Simulation summary

With r²SCAN + Landauer transport, we obtain for the Ta-decorated Σ3(110) twist GB in bcc-Mo (substitutional at Mo site, 4.75 solute atoms/nm²) (remark: this method missed its lab check on pure metals' clean boundaries; the solute hardly binds there; the solute's site lies off the boundary plane; may not be converged) a solute-induced increase in specific grain boundary resistance of 0.11 fΩ m², an area-normalized resistance of 0.870 fΩ m², a mean electron reflectance of 50.2 % and an area-normalized Landauer conductance of 0.5766 ×10¹⁵ S/m².

Calculations on F at the (10-11)[1-210] symmetric tilt grain boundary in hcp Ru (substitutional at Ru site, 7.6 solute atoms/nm²) with LAK + Landauer transport (remark: the same calculation in r2SCAN missed its lab check on pure metals' clean boundaries; the solute changed the boundary's structure) yield a solute-induced increase in specific grain boundary resistance of 0.461 fΩ m², an area-normalized resistance of 0.748 fΩ m², a mean electron reflectance of 54.9 % and an area-normalized Landauer conductance of 0.7338 ×10¹⁵ S/m².